Simulation summary

Formula  Symmetry  System  Functional  Remark  Result
GaAl4P5  No. 44  P antisite on the Al site, 4d (0, 0.4, 0), growth limit minimizing the defect's ΔH_f  r2SCAN with HSE06 band edges  -  defect formation energy at the valence band maximum (q = +2) -0.80 eV; defect formation energy at the valence band maximum (q = +1) 0.47 eV; defect formation energy at the valence band maximum (q = 0) 2.03 eV; defect formation energy at the valence band maximum (q = -1) 4.26 eV; defect formation energy at the valence band maximum (q = -2) 7.04 eV
CdZnTeSe  No. 160  (01-18) face, terminated by half a layer of CdSe, with ZnTe beneath  r2SCAN+rVV10  -  average surface energy 0.52 J m⁻²; energy of occupied surface states above the valence band maximum 0.55 eV; azimuthally averaged mean surface stress (tensile > 0) 0.2 N/m
alpha-beryllia  -  Li-vacancy pair (Li_{Be}–V_{O})  DFT-r2SCAN  Li_Be–v_O(-3) is lower with its parts further apart  transition level (1−/3−) above E_v 8.31 eV
Sc2WO6  No. 136  Mn on the Sc site  r2SCAN with HSE06 band edges  further charges may be stable  E_ZPL (electron capture, initial charge +1) 2.05 eV; lattice reorganization energy λ (e⁻ capture, initial q = +1) 0.91 eV; mean phonon energy of the q → q − 1 electron-capture transition with q = +1 68 meV; lower bound on the electron–phonon coupling strength (Huang–Rhys S) for electron capture at defect charge +1 13.3; classical electron capture barrier ΔE_b (initial charge +1) 0.36 eV; PL band maximum ħω_max for radiative capture of a CBM electron in charge state +1 1.14 eV
Ce3CI5  P-1  (001) surface, ending in I over I and I  DFT-r2SCAN  -  shift of the outer I atoms toward the vacuum, relative to the slab midplane -0.08 Å
diamond (carbon)  -  Ge-H pair (Ge_{C}–H_{i})  DFT-HSE06  Ge_C–H_i(0) is lower with its parts further apart  donor level (1+/0) above E_v 2.18 eV; donor level (1+/0) below E_c 3.13 eV; acceptor level (0/1−) above E_v 3.88 eV; acceptor level (0/1−) below E_c 1.43 eV
BaGaN  No. 12  (20-1) face, terminated by half a layer of Ba, with Ga beneath  DFT-r2SCAN  -  vacuum work function 2.9 eV
Ti3AlC4  Pm-3m  dilute Sb solute  DFT-r2SCAN  it replaces Al  dissolution energy at saturation 2.01 eV; volume change 6.0 Å³ per solute atom
Mg7Bi3N2  Cmmm  -  r2SCAN+rVV10  -  calculated monolayer energy gap 0.00 eV
YMnAlO5  Pbam  (100) surface, ending in 2 O over Y  r2SCAN+U  -  magnetic moment within the atomic spheres of the uppermost Mn atoms 2.51 μ_B
Ba3P6O6N8  No. 147  Si on the N site, Wyckoff position 6g (0.02, 0.33, 0.4), in equilibrium with the host's decomposition products  r2SCAN with HSE06 band edges  -  defect formation energy at the valence band maximum (q = +2) 2.94 eV; defect formation energy at the valence band maximum (q = +1) 4.17 eV; defect formation energy at the valence band maximum (q = 0) 6.31 eV; defect formation energy at the valence band maximum (q = -1) 9.43 eV
Ca2Ir5B4  No. 69  (010) face, terminated by half a layer of Ca2Ir, with 2 B beneath  DFT-r2SCAN  -  mean tensile surface stress (τ_11 + τ_22)/2 0.4 N/m